DFT results

| Formula | Symmetry | System | Method | Remark | Result |
|---|---|---|---|---|---|
| HfZr2Ni4Ge4 | Immm | +0.5% uniaxial strain along [100] | DFT-HSE06 | - | volume 15 Å³/atom |
| LuLi₄ | I4/m | - | DFT-PBEsol | - | volume 21 Å³/atom |
| HfNb₄Se₇Te₃ | P3m1 | - | r2SCAN+rVV10 | - | energy of formation -0.9 eV/atom |
| BaCaTiSe4 | P21/m | - | DFT-r2SCAN | - | volume 30 Å³/atom |
| ScV2Ga4 | I4/mmm | at 8 GPa | DFT-r2SCAN | - | density of states within about 0.2 eV of the Fermi level 0.428 states/eV per atom |
| CaPb₂Te₃ | C2/m | - | DFT-PBEsol | - | energy relative to the Immm order 4.287 meV/atom |
| Mo₃S₄Se₂ | - | nanosheet | DFT-PBEsol | - | mean distance to the nearest neighbour 2.415 Å; height between the outermost atoms 3.439 Å; lattice constant a 3.170 Å; lattice constant b 17.44 Å; mean distance from the Mo site to its 6 nearest neighbours 2.466 Å |
| Sn₇S₅Se₂ | C2/m | - | MACE-MPA-0 (machine-learned potential) | - | lowest optical phonon at the zone centre (negative if imaginary) -41.58 cm⁻¹ |
| TaRhCu4 | F-43m | - | DFT-PBEsol | - | energy of formation -0.1 eV/atom |
| CSi₄ | I4₁/amd | - | DFT-r2SCAN | - | lattice constant a 3.521 Å; lattice constant c 25.43 Å; density 2.620 g/cm³; mean distance to the nearest neighbour 2.123 Å |
| ordered Zr₀.₅Ti₀.₅SeS | P2/m | +1.5% (100) biaxial strain | HSE06+D3 | - | computed smallest direct gap 1.081 eV; energy relative to the unstrained cell 4.272 meV/atom; mean in-plane stress, positive in tension 2.163 GPa |
| Mn₅CoIn₆ | Immm | - | DFT-PBEsol | without LO-TO splitting | top optical phonon 262 cm-1 |
| AgIn4 | R-3m | - | r2SCAN+D3(BJ) | - | energy of formation 0.0 eV/atom |
| V₃Ru₂Fe | P4/mmm | at p = 12 GPa | SCAN+rVV10 | - | net moment 0.3 μB/atom |
| α-cesium lead chloride | - | under biaxial strain of +1% in the (001) plane, other dimensions fixed | CHGNet 0.3.0 (machine-learned potential) | - | energy relative to the unstrained cell 1.214 meV/atom; mean in-plane stress, positive in tension 0.500 GPa |
| AgPS | Pnma | at p = 1 GPa | DFT-PBEsol | - | density of states within about 0.4 eV of the Fermi level 0.068 states/eV per atom |
| Tl₂LiMnH₆ | P3̄m1 | - | r2SCAN+SOC | - | density of states within about 0.2 eV of the Fermi level 0.155 states/eV per atom; largest spin moment on one atom 2.082 μB; largest orbital moment on one atom, in size 0.019 μB |
| Co₈Pt | I4/mmm | - | EAM (force field) | - | elastic constant C44 92.60 GPa; Poisson's ratio (Hill average) 0.358; longitudinal speed of sound in a polycrystal 4.873 km/s; transverse speed of sound in a polycrystal 2.295 km/s; elastic Debye temperature 341.2 K |
| Zn₆STeSe₄ | C2/m | - | PET-MAD-S 1.6 (machine-learned potential) | - | shear modulus (Hill average) 35.72 GPa; Young's modulus (Hill average) 91.34 GPa; Poisson's ratio (Hill average) 0.279; longitudinal speed of sound in a polycrystal 4.313 km/s; transverse speed of sound in a polycrystal 2.389 km/s; elastic Debye temperature 296.0 K |
| ordered Cd₀.₇₅Mg₀.₂₅S₀.₂₅Se₀.₇₅ | P3m1 | - | HLE17 | - | hole mass (harmonic mean over directions) 0.504 m_e |
| TaW₇ | C2/m | uniaxial strain ε = -0.8% along [100] | DFT-HSE06 | - | density of states within about 0.2 eV of the Fermi level 0.267 states/eV per atom; energy relative to the unstrained cell 1.095 meV/atom; uniaxial stress, positive in tension -3.057 GPa |
| TaPd | P4/nmm | - | DFT (LDA) | - | elastic constant C13 194.0 GPa; elastic constant C33 340.1 GPa; elastic constant C44 126.7 GPa; Poisson's ratio (Hill average) 0.372 |
| HfPtCuIn | F4̄3m | - | DFT-PBEsol | - | energy of formation -0.6 eV/atom |
| Nb₂CoAl₄ | Cm | alternating spin-up and spin-down (001) planes | DFT-PBEsol | - | volume 15 Å³/atom |
| ZrAu2Al | P63/mmc | -0.8% biaxial strain in the (0001) plane | SOGGA | - | computed band gap 0.0 eV |
| Mg₂CuAs₂O₈ | P1̄ | - | DFT-PBEsol | - | energy of formation -1.7 eV/atom |
| NbRu₄Al₃ | Cmmm | - | DFT-r2SCAN | - | volume 14 Å³/atom |
| Hf3VFe4 | P4/mmm | - | MACE-MPA-0 (machine-learned potential) | - | volume 15 Å³/atom |
| NiSe₂ (nickel diselenide) | C2/m | +1.2% (001) biaxial strain | PBEsol+DMFT | - | largest lasting moment of a d shell in the paramagnet 0.195 μB; largest instantaneous moment of a d shell 1.091 μB; mass enhancement of the quasiparticles 1.289 |
| EuSe₂ (europium diselenide) | Immm | - | DFT-r2SCAN | - | energy of formation -1.5 eV/atom |
| Ni₁₂AlBi₃ | P4/mmm | - | DFT-PBEsol | without LO-TO splitting | top optical phonon 340 cm-1 |
| Rb6GaBAs4 | C2 | on the lattice of Cs6GaBAs4 | DFT-PBEsol | - | hole mass (harmonic mean over directions) 1.757 m_e |